Computed values

r2SCAN with HSE06 band edges predicts that a vacant B site in cubic BN (remark: further charges may be stable) has a number of unpaired spins in charge state -1 of 2, a number of unpaired spins in charge state -2 of 1 and a number of unpaired spins in charge state -3 of 0.00.
r2SCAN+rVV10 predicts that the (001) face of MgAl2TeSe3 (P1) (a half layer of Al termination above Te, from the bulk band edges) has an ionization energy of 6.4 eV.
HSE06 hybrid DFT predicts that C on O's site next to Ca on Ga's site in β-Ga2O3 (C2/m) (remark: the host may rearrange around C_O–Ca_Ga(+1)) has a metastable (+1/+2) thermodynamic transition level above the valence band edge of 2.41 eV and a metastable (+1/+2) thermodynamic transition level below the conduction band edge of 1.77 eV.
r2SCAN with HSE06 band edges gives a Cu self-interstitial in 3R-YCuO2 a (0/+1) thermodynamic transition level above the valence band edge of 2.51 eV, a (0/+1) thermodynamic transition level below the conduction band edge of 1.40 eV, a (-1/0) thermodynamic transition level above the valence band edge of 2.85 eV and a (-1/0) thermodynamic transition level below the conduction band edge of 1.06 eV.
r2SCAN meta-GGA gives a neutral vacant B site in ScB12 (scandium boride) (Fm-3m) (B-rich) an unrelaxed E_form of 3.95 eV.
r2SCAN+rVV10 predicts that a small hole polaron in Cu(C4H4N2)(SCN) (P21) (remark: no self-trapped carrier was found) has a polaron binding energy of 0.00 eV.
r2SCAN meta-GGA predicts that the (001) face of Sr-Mg-Sn compound SrMgSn (Pnma) (Sr termination above Sn) has a mean in-plane tensile surface stress of 0.4 N/m.
r2SCAN meta-GGA predicts that the (110) surface of Mg3Ru2 (P4132) (ending in half a plane of Mg over Mg, 2 Mg and 2 Ru) has a Mg surface-atom displacement along the outward normal, referenced to the slab center of 0.02 Å.
r2SCAN meta-GGA predicts that a complex of B replacing Ge and P replacing Si in zinc-blende SiGe (an ordered alloy) (remark: P_Si(+1) can rearrange into a lower defect) has a binding energy (B_{Ge}^{-1} + P_{Si}^{+1} → (B_{Ge}-P_{Si})^{0}, positive if bound) of 0.23 eV.
r2SCAN with HSE06 band edges gives N replacing O in Na2Te2O5 (C2/c) (site 8f at 0.15 0.5 0.25, in the growth that favours it most) (remark: further charges may be stable) a midgap formation energy of 2.89 eV.
r2SCAN meta-GGA gives the (001) face of Hf4CuP (hafnium copper phosphide) (P4/mcc) (a half layer of CuP termination above 4 Hf) a vacuum work function of 4.2 eV.
r2SCAN with HSE06 band edges gives a Pb antisite on the Li site in Li8PbO6 (lithium lead oxide) (R-3) (site 6c at 0 0 0.35) (remark: further charges may be stable) a ZPL energy for electron capture by the +2 charge state of 2.05 eV, a relaxation energy for electron capture in charge state +2 of 0.99 eV, an average vibrational quantum for electron capture by a centre of charge +2 of 60 meV, a Huang–Rhys factor S (lower bound, electron capture, q = +2) of 16.4, a classical barrier for nonradiative electron capture in the +2 charge state of 0.29 eV and a photoluminescence peak energy for radiative recombination of a conduction-band electron with the defect in charge state +2 of 1.07 eV.
r2SCAN meta-GGA gives a neutral vacant Ba site in Ba3Rh4Ge4 (barium rhodium germanide) (I-43m) (Ba-rich) an unrelaxed E_form of 2.83 eV and a change in total magnetization of 0.0 Bohr magnetons.
r2SCAN+U gives the (10-1) face of double perovskite Sr2MnMoO6 (P21/c) (O termination above O and O) an O surface-atom displacement along the outward normal, referenced to the slab center of -0.15 Å.
r2SCAN with HSE06 band edges gives O on N's site in baddeleyite-type NbON (P21/c) a (0/+1) thermodynamic transition level below the conduction band edge of 0.02 eV.
r2SCAN+rVV10 with HSE06 band edges predicts that a Ge antisite on the La site in La3CuGeSe7 (P63) (in the growth that favours it most) (remark: further charges may be stable) has a defect formation energy at the valence band maximum (q = 0) of 1.70 eV and a defect formation energy at the valence band maximum (q = -1) of 1.80 eV.